Calculated properties

formula	symmetry	case	method	remark	result
monoclinic HfSi2	C2/c	substitutional Nb impurity at the Hf site, substituted fraction x = 1/10	r²SCAN	-	substitution energy 0.63 eV
monoclinic Zn2RuLa4	C2/m	-	r²SCAN	-	density of states within about 0.2 eV of the Fermi level 0.845 states/eV per atom
tetragonal ordered YNi2Ge1.5Si0.5	P-4m2	substitutional Au impurity at the Ni site (site 2 of 3), substituted fraction x = 1/16	r²SCAN	-	density of states within about 0.4 eV of the Fermi level 0.481 states/eV per atom
Sn2Ge2SSe7	P3m1	neutral Se vacancy (site 6 of 7), 36-atom cell, from the pure elements	HSE06+D3(BJ)	doubtful: it includes the strain energy of another functional's geometry	defect formation energy 1.70 eV
Mn4SiGe3	R3	-	PBEsol+DMFT	-	largest lasting moment of a d shell in the paramagnet 0.945 μB; largest instantaneous moment of a d shell 2.117 μB; mass enhancement of the quasiparticles 2.170
monoclinic Mg5CaSe6	C2/m	neutral Mg vacancy defect (site 3 of 3), 36-atom supercell, elemental reference states	HSE06	doubtful: it includes the strain energy of another functional's geometry	defect formation energy 5.48 eV
monoclinic ordered Y2OsNiSi0.5Ge3.5	Cm	-	r²SCAN	-	density of states within about 0.4 eV of the Fermi level 0.458 states/eV per atom; energy of mixing from Y2OsNiGe4 and Y2OsNiSi4 in the Amm2 structure -10.79 meV/atom
Au2Ba3Ge4	-	(001)-cut slab, approximately 9 Å thick, indexed in the ordered unit cell, with Sr on the outermost Ba sites	HSE06	-	work function 3.61 eV